We ran DFT (r2SCAN) on SnO2 in Pbcn and found that its magnetic moment is 0.00 μB per atom.

When the (101) surface plane of kesterite ZnAg2GeS4 is calculated with DFT (r2SCAN), the surface energy is 0.42 J/m².

When Fe5Na3O9 in C2/c is calculated with hybrid DFT (HSE06), the magnetic moment is 0.00 μB per atom.

When Ti3CP in Cmcm is calculated with DFT (r2SCAN), the formation energy is -1.15 eV per atom.

We ran DFT (r2SCAN) on AuV5 in Cmmm and found that its shear modulus is 72 GPa and its Young's modulus is 187 GPa.

We ran DFT (r2SCAN) on Cu3Ni2Ba in Cmcm and found that its magnetic moment is 0.00 μB per atom.

When the (111) surface of Zr2Co21B6 in Fm-3m is calculated with BEEF-vdW, on RPBE's structures, the adsorption energy of O by BEEF-vdW is -0.76 eV.

When the (010) surface plane of Ga2NiY in Cmcm (no spin) is calculated with DFT (r2SCAN), the work function is 2.84 eV.

We ran DFT (r2SCAN) on Ru3Ni4 in I4/mmm (remark: the magnetic order is undecided) and found that its largest atomic moment is 0.56 μB, its magnetisation is 0.00 T, its size of the spin polarisation at Fermi level is 0.00 % and its lead of parallel spins over the best other order is -4 meV per magnetic atom.

When silicon on the gallium site (Si_Ga) in ordered In0.25Ga0.75Sb in P-43m is calculated with a hydrogen-like model (on r2SCAN+rVV10's band mass) (remark: a hydrogen-like estimate), the defect's deepest level by HSE06, from the nearer band edge is 0.00 eV and the Si's donor level below the conduction-band bottom, by HSE06 is 0.00 eV.

We ran DFT (r2SCAN) on the (101) surface plane of Sn2Pd2Mg in Pmmn and found that its adsorption energy of whole CO2 in r2SCAN is -0.68 eV.

We ran r2SCAN+rVV10 on Sc7SbSe5 in Cmcm and found that its shear modulus is 43 GPa and its Young's modulus is 111 GPa.